## FeSi-type RuSi [P2_13, No. 198], Cl at an interstitial site
HSE06 results
nearest-neighbor Cl-Si distance (charge state +1): 2.08 angstrom
nearest-neighbor Cl-Si distance (charge state 0): 2.08 angstrom

## sinoite (N2OSi2), N-site Cl
DD-RSH-CAM results
nearest-neighbor Cl-Si distance (charge state +2): 2.10 angstrom
displacement of Cl from the lattice site in charge state +2: 0.51 angstrom
nearest-neighbor Cl-Si distance (charge state 0): 2.10 angstrom
displacement of Cl from the lattice site in charge state 0: 2.01 angstrom
nearest-neighbor Cl-Si distance (charge state -1): 2.48 angstrom
displacement of Cl from the lattice site in charge state -1: 2.10 angstrom

## diamond cubic Si [Fd-3m], interstitial Cl
DD-RSH-CAM results
nearest-neighbor Cl-Si distance (charge state +1): 2.10 angstrom